compound, symmetry, functional, heat of formation [eV/atom]
GeSc₂Te₄, I4̄m2, PET-OMAD-S (machine-learned potential), -0.82